ZrNiInSe3 (space group Cmcm), neutral Ni vacancy, 36-atom cell, from the pure elements
functional: PET-OMat-S (machine-learned potential)
ΔE$_{f}$: 0.78 eV

In$_{4}$AgSbSe$_{8}$ (space group R3m), neutral Sb-on-In antisite defect (4-fold site), relative to the pure elements, supercell of 28 atoms
functional: r2SCAN+SOC
remark: doubtful: it includes the strain energy of another functional's geometry
ΔE$_{f}$: 1.47 eV

ZrHf$_{3}$S$_{6}$Se$_{2}$ (space group P3m1), neutral Hf monovacancy (site 2 of 3), relative to the pure elements, supercell of 48 atoms
functional: HSE06+D3(BJ)
remark: doubtful: it includes the strain energy of another functional's geometry
ΔE$_{f}$: 8.01 eV

ZnCu$_{2}$SiSSe$_{3}$ (space group P1), neutral Cu-on-Se antisite defect (site 2 of 2), relative to the pure elements, supercell of 40 atoms
functional: PBEsol
ΔE$_{f}$: 3.14 eV

Au$_{3}$Ni$_{8}$Sc (space group R3m), neutral Au monovacancy (next to 1 Au, 12 Ni and 3 Sc), relative to the pure elements, supercell of 36 atoms
functional: r2SCAN
ΔE$_{f}$: 2.07 eV

Zr$_{4}$C$_{3}$O (space group Cmmm), neutral O monovacancy, relative to the pure elements, supercell of 32 atoms
functional: r2SCAN
ΔE$_{f}$: 5.59 eV

Pb5SnSe3Te3 (space group Cm), neutral Sn-on-Te antisite (site 1 of 3), 36-atom cell, from the pure elements
functional: N12
remark: doubtful: it includes the strain energy of another functional's geometry
ΔE$_{f}$: 1.94 eV

Mn2IrRhCo2Al2 (space group P-4m2), neutral Mn-on-Rh antisite, 32-atom cell, from the pure elements
functional: PET-OMat-S (machine-learned potential)
ΔE$_{f}$: 1.02 eV

NbZrHf$_{2}$N$_{4}$ (space group Pmm2), neutral Nb monovacancy, relative to the pure elements, supercell of 32 atoms
functional: r2SCAN
ΔE$_{f}$: 0.54 eV

LiF$_{2}$H (space group P6$_{3}$/mmc), neutral H monovacancy, relative to the pure elements, supercell of 32 atoms
functional: WC
remark: doubtful: it includes the strain energy of another functional's geometry
ΔE$_{f}$: 4.07 eV

Ga$_{2}$In$_{4}$PAs$_{5}$ (space group P1), neutral In monovacancy (site 1 of 4), relative to the pure elements, supercell of 36 atoms
functional: r2SCAN+D3(BJ)
ΔE$_{f}$: 3.66 eV

ZnRhY (space group P31m), neutral Zn-on-Y antisite defect, relative to the pure elements, supercell of 27 atoms
functional: HSE06
remark: doubtful: it includes the strain energy of another functional's geometry
ΔE$_{f}$: 1.82 eV